Simulation summary

compound; system; functional; remark; quadrupole interaction constant C_Q of the ⁷¹Ga nucleus [MHz]; asymmetry parameter η of the electric field gradient tensor
amorphous InGaZnO4 (cooled at 3 K/ps); Ga atom (bonded to 5 O at 1.88 to 2.05 Å), defect-free, quenched sample 8; DFT (r2SCAN); "such values missed their lab check; a learned potential made the glass"; 25.5; 0.21